Compound & Case & Theory & Remark & Solute segregation energy to the energetically preferred site from a substitutional site in bulk NiAl (negative if bound) [eV] \\
\hline
Si substituting for Al at the Σ5 (210)[001] symmetric tilt grain boundary in NiAl with the CsCl structure & one solute atom per 0.73 nm² & PBEsol & not checked against measurements & -0.24 \\